Calculated properties

At the r2SCAN level, a slab model of the (101) surface of Sr<sub>3</sub>Ca<sub>4</sub> (thickness ≈ 9 Å, indexed as {710} in the underlying cubic cell, Y substituted for the outermost Ca) shows a D(E) averaged from about 0.2 eV below to about 0.2 eV above E<sub>F</sub> of 1.625 states/eV per atom.
At the AM05 level, a neutral Cd monovacancy (VCd) (site 2 of 3) in Cd<sub>3</sub>Hg<sub>3</sub>S<sub>5</sub>Te (space group No. 156) (36-site supercell, all Δμ = 0 relative to the elemental phases) (remark: doubtful: it includes the strain energy of another functional's geometry) shows a formation energy of 3.51 eV.
According to MACE-MPA-0 (machine-learned potential), Ba<sub>2</sub>Cd<sub>2</sub>SeS<sub>3</sub>O<sub>16</sub> (space group No. 1) has a transverse acoustic velocity v<sub>T</sub> in polycrystalline form of 2.236 km/s and a Debye temperature from elastic constants of 303.9 K.
At the HISS level, the PbSbO<sub>2</sub>I (100) surface (space group No. 63) (t<sub>film</sub> = 5.7 Å) shows an electron affinity (EA) of 4.48 eV.
At the PBEsol level, La<sub>2</sub>Pd<sub>3</sub>PtAgGa<sub>3</sub> (space group No. 8) shows a D(E) averaged from about 0.4 eV below to about 0.4 eV above E<sub>F</sub> of 0.583 states/eV per atom and an energy of mixing ΔE<sub>mix</sub> (reference states: La<sub>2</sub>Pd<sub>4</sub>AgGa<sub>3</sub> and La<sub>2</sub>Pt<sub>4</sub>AgGa<sub>3</sub>, both in space group P-4m2) of -2.122 meV atom⁻¹.
At the HISS+SOC level, the PdAu<sub>4</sub>Al (010) surface (space group No. 38) (t<sub>film</sub> = 4.0 Å) (remark: doubtful) shows a D(E) averaged from about 0.2 eV below to about 0.2 eV above E<sub>F</sub> of 0.348 states/eV per atom.
At the rev-vdW-DF2 level, B2 cobalt aluminide (space group No. 221) shows a D(E) averaged from about 0.4 eV below to about 0.4 eV above E<sub>F</sub> of 0.497 states/eV per atom.
According to HSE06, Mg on the Si site (MgSi) in CoNiSi (space group No. 62) (1-in-8 replacement) (remark: doubtful) has a total spin moment per cell of 11.74 Bohr magnetons and a largest atomic spin magnetic moment of 1.589 Bohr magnetons.
According to BEEF-vdW, Sb on the Se site (SbSe) (next to 3 Hf) in Hf<sub>2</sub>ZrS<sub>4</sub>Se<sub>2</sub> (space group No. 156) (1-in-8 replacement) (remark: doubtful: it includes the strain energy of another functional's geometry) has a substitution energy E<sub>sub</sub> of 2.43 eV.
At the vdW-DF2 level, ordered La<sub>4</sub>SbSe<sub>0.5</sub>S<sub>2.5</sub> (space group No. 69) shows a D(E) averaged from about 0.4 eV below to about 0.4 eV above E<sub>F</sub> of 0.599 states/eV per atom.
According to PBEsol, Sn on the Bi site (SnBi) in a sheet of NiBi<sub>2</sub>F<sub>8</sub> (1-in-6 replacement) (remark: not the ground state; doubtful) has an electron affinity (EA) of 6.16 eV.
At the LDA level, a neutral Hf monovacancy (VHf) in ordered Hf<sub>0.5</sub>Zr<sub>0.5</sub>Fe<sub>2</sub> (space group No. 216) (24-site supercell, all Δμ = 0 relative to the elemental phases) (remark: doubtful: it includes the strain energy of another functional's geometry) shows a formation energy of 3.77 eV.